DFT results

Formula & Space group & Theory & Bulk modulus [GPa] \\
\hline
NiTaBaSe3 & Cmcm & r2SCAN+rVV10 & 73 \\
FeCo2Pd6 & P-31m & r²SCAN & 182 \\
In5Cd2Pt4Cs & P4/nmm & r2SCAN+rVV10 & 57 \\
Ga3Hf6Ge6SiTe2 & Imm2 & r2SCAN+rVV10 & 97 \\
W3CaLi4O12 & P2/c & r²SCAN & 83 \\
Sc6SiSe5 & C2/m & r²SCAN & 83 \\
Th2CAs & R-3m & r2SCAN+rVV10 & 129 \\
AgBa & Cmcm & r2SCAN+rVV10 & 25 \\
Mn15O16 & Immm & r2SCAN+U & 148 \\
YbGe2As2 & R-3m & r2SCAN+D4 & 56 \\
Nb7Sb & I4/mmm & r²SCAN & 170 \\
ReTa3 & Immm & r²SCAN & 246 \\
RbKPbSnBr2Cl4 & P-1 & r2SCAN+rVV10 & 19 \\
LuYO4 & Cm & r²SCAN & 165 \\
Ta2Ti24O53 & C2 & r2SCAN+U & 199 \\
InSbTe2 & R-3m & r2SCAN+rVV10 & 40 \\